First-principles data

Calculations on the gas-phase protolysis Ru(EtCp)2 + N2H4 → Ru(NH2NH)(EtCp) + EtCpH (EtCpH: 1-ethylcyclopentadiene) with r²SCAN-D4//ωB97X-D3(BJ) (remark: the same calculation in ωB97M-V missed its lab check on activation energies; the saddle lies below the separated products; part of the path wasn't followed, so the barrier may be higher) yield a Δ‡H at 298 K (singlet PES, referenced to separated reactants) of 157.9 kJ mol⁻¹.

Calculations on the gas-phase reaction SiH3CH3 → CH4 + SiH2 with r²SCAN+rVV10//PBE0-D3(BJ) (remark: the same calculation in ωB97M-V missed its lab check on main-group barriers) yield a ΔH‡(298 K), single step of 283.2 kJ mol⁻¹.

With ωB97M(2)//PBE0-D3(BJ), we obtain for the gas-phase reaction TeEt2 + NH3 → TeEt(NH2) + C2H6 (remark: not checked against measurements; the barrier from the reactants' complex may be much higher) a one-step barrier height in enthalpy at 298 K with respect to the free reactants of 294.8 kJ mol⁻¹.

With ωB97M(2)//PBE0-D3(BJ), we obtain for the gas-phase reaction Al(CH3CH(CH2)CH3)Cl2 → Al(CH3)Cl2 + CH3CHCH2 (remark: the same calculation in ωB97M-V missed its lab check on main-group barriers) a ΔH‡(298 K), single step of 154.5 kJ mol⁻¹.

Calculations on the gas-phase reaction HfCp(OiPr)3 → HfCp(OH)(OiPr)2 + propene with PBE0-D3(BJ) (remark: not checked against measurements) yield a one-step activation enthalpy at 298 K of 258.1 kJ mol⁻¹ and an activation entropy ΔS‡ at T = 298 K and p = 1 bar for a single step of 9 J/(mol K).

With CCSD(T)//ωB97X-D3(BJ), we obtain for the gas-phase conversion of IrCl3 to Ir(SiH3)Cl2 via silylation by Si2H6 with release of SiH3Cl (remark: not checked against measurements; strong spin-orbit coupling is left out; its basis overbinds saddles with such heavy atoms, so the barrier is probably too low) a ΔH‡(298 K) relative to separated reactants on the triplet surface of -44.7 kJ mol⁻¹.

With r²SCAN-D4//ωB97X-D3(BJ), we obtain for the gas-phase oxidative addition Ru(C2H5)Cp(CO) + Si2H6 → Ru(C2H5)(SiH3)2Cp(CO) (remark: the same calculation in ωB97M-V missed its lab check on activation energies) a Δ‡H at 298 K (singlet PES, referenced to separated reactants) of 38.2 kJ mol⁻¹.

Calculations on the gas-phase reaction POCl3 + NH3 → POCl2(NH2) + HCl with r²SCAN-D4//PBE0-D3(BJ) (remark: not checked against measurements; the barrier from the reactants' complex may be much higher) yield a one-step barrier height in enthalpy at 298 K with respect to the free reactants of 89.5 kJ mol⁻¹.

Calculations on the gas-phase reaction Ga(OEt)3 + H2O → Ga(OH)(OEt)2 + EtOH with r²SCAN-D4//PBE0-D3(BJ) (remark: not checked against measurements; the saddle lies below the separated products; the reactants first form a complex; the barrier from the reactants' complex may be much higher) yield a one-step barrier height in enthalpy at 298 K with respect to the free reactants of -46.7 kJ mol⁻¹.

Calculations on the gas-phase conversion of Ni(CH2CHCH2)2 to Ni(CH2CHCH2)(SiH3) via silylation by Si2H6 with release of SiH3CH2CHCH2 with PBE0-D3(BJ)//ωB97X-D3(BJ) (remark: not checked against measurements; the saddle lies below the separated products) yield a Δ‡H at 298 K (singlet PES, referenced to separated reactants) of 12.8 kJ mol⁻¹.

Calculations on the reaction of PtCl2(CO)2 with HI to form PtClI(CO)2 and HCl in the gas phase with PW6B95-D3(BJ)//ωB97X-D3(BJ) (remark: the same calculation in ωB97M-V missed its lab check on activation energies) yield a Δ‡H at 298 K (singlet PES, referenced to separated reactants) of 48.8 kJ mol⁻¹.

With ωB97M-V//PBE0-D3(BJ), we obtain for the gas-phase reaction Mg(NiPr2)2 → MgH(NiPr2) + iPrN=CMe2 (remark: not checked against measurements; the saddle lies below the separated products) a one-step activation enthalpy at 298 K of 118.0 kJ mol⁻¹, a single-step barrier height in Gibbs free energy at 298 K and 1 bar of 121 kJ mol⁻¹, a single-step barrier height in Gibbs free energy at 500 K and 1 bar of 121 kJ mol⁻¹ and a single-step barrier height in Gibbs free energy at 700 K and 1 bar of 121 kJ mol⁻¹.

With r²SCAN-D4//ωB97X-D3(BJ), we obtain for the gas-phase reaction Ru(cyclo[CHCHCHCHN])(EtCp) + Si(OH)4 → Ru(OSi(OH)3)(EtCp) + cyclo[CHCHCHCHNH] (second reactant: a molecular model of a silanol, in a model with no Si-H; surface modeled: silica) (remark: not checked against measurements; the saddle lies below the separated products) a Δ‡H at 298 K (singlet PES, referenced to separated reactants) of 65.6 kJ mol⁻¹.

Calculations on the gas-phase reaction Sn(OtBu)4 + NH3 → Sn(NH2)(OtBu)3 + tBuOH with r²SCAN-D4//PBE0-D3(BJ) (remark: not checked against measurements; the saddle lies below the separated products; the barrier from the reactants' complex may be much higher) yield a one-step barrier height in enthalpy at 298 K with respect to the free reactants of 20.8 kJ mol⁻¹.

With ωB97M-V//ωB97X-D3(BJ), we obtain for the gas-phase oxidative addition Ir(hfac)(CO) + NH3 → IrH(hfac)(NH2)(CO) (hfac: hexafluoroacetylacetonate) (remark: this method missed its lab check on activation energies) a Δ‡H at 298 K (singlet PES, referenced to separated reactants) of -71.2 kJ mol⁻¹.

With r²SCAN-D4//PBE0-D3(BJ), we obtain for the gas-phase reaction Si(OMe)4 + NH3 → Si(NH2)(OMe)3 + MeOH (remark: not checked against measurements; the barrier from the reactants' complex may be much higher) a one-step barrier height in enthalpy at 298 K with respect to the free reactants of 105.5 kJ mol⁻¹.

With PW6B95-D3(BJ)//ωB97X-D3(BJ) (ωB97X-V for some structures), we obtain for the gas-phase reaction MoOCl4 + Si(NH2)(OSiH3)3 → Mo(NHSi(OSiH3)3)(OH)Cl4 (second reactant: a molecular model of an amino group on oxide; surface modeled: silicon oxynitride) (remark: not checked against measurements) a Δ‡H at 298 K (singlet PES, referenced to separated reactants) of 123.4 kJ mol⁻¹.

With r²SCAN-D4//PBE0-D3(BJ), we obtain for the gas-phase reaction SnMe3(OEt) → SnHMe3 + MeCHO (remark: not checked against measurements) a one-step activation enthalpy at 298 K of 184.3 kJ mol⁻¹.

With ωB97M-V//ωB97X-D3(BJ), we obtain for the gas-phase ligand exchange RhCp(CO)2 + Al(CH3)3 → Rh(CH3)(CO)2 + Al(CH3)2Cp (remark: not checked against measurements; the saddle lies below the separated products; part of the path wasn't followed, so the barrier may be higher) a Δ‡H at 298 K (singlet PES, referenced to separated reactants) of 54.0 kJ mol⁻¹.

With PW6B95-D3(BJ)//ωB97X-D3(BJ), we obtain for the gas-phase reaction H2O + cyclo[OSiH2OSiH2OSiH2] → HOSiH2OSiH2OSiH2OH (second reactant: a molecular model of a siloxane ring of three Si; surface modeled: silica) (remark: not checked against measurements) a Δ‡H at 298 K (singlet PES, referenced to separated reactants) of 102.8 kJ mol⁻¹.

Calculations on the oxidative addition reaction RhCl(CO) + CH4 → RhH(CH3)Cl(CO) in the gas phase with ωB97M-V//ωB97X-D3(BJ) (remark: this method missed its lab check on activation energies) yield a Δ‡H at 298 K (singlet PES, referenced to separated reactants) of 13.0 kJ mol⁻¹.

Calculations on the reaction of WOCl4 with CH3OH to form WO(CH3O)Cl3 and HCl in the gas phase with PBE0-D3(BJ)//ωB97X-D3(BJ) (remark: the same calculation in ωB97M-V missed its lab check on activation energies) yield a Δ‡H at 298 K (singlet PES, referenced to separated reactants) of -7.7 kJ mol⁻¹.

With ωB97M-V, we obtain for the gas-phase reaction Cu(thd)2 + HF → CuF(thd) + Hthd (thd: 2,2,6,6-tetramethyl-3,5-heptanedionato) (remark: not checked against measurements; the saddle lies below the separated products; the barrier from the reactants' complex may be much higher) a one-step barrier height in enthalpy at 298 K with respect to the free reactants of 6.8 kJ mol⁻¹, a one-step Gibbs free energy barrier at 298 K and 1 bar relative to the separated reactants of 48 kJ mol⁻¹, a one-step Gibbs free energy barrier at 500 K and 1 bar relative to the separated reactants of 77 kJ mol⁻¹, a one-step Gibbs free energy barrier at 700 K and 1 bar relative to the separated reactants of 106 kJ mol⁻¹ and an entropy of activation at 298 K and 1 bar (elementary step, from separated reactants) of -138 J/(mol K).

With ωB97M(2)//PBE0-D3(BJ), we obtain for the gas-phase reaction Al(CH2CHCH2)(CH3)2 → Al(CH3) + CH3CH2CHCH2 (remark: the same calculation in ωB97M-V missed its lab check on main-group barriers) a ΔH‡(298 K), single step of 249.6 kJ mol⁻¹.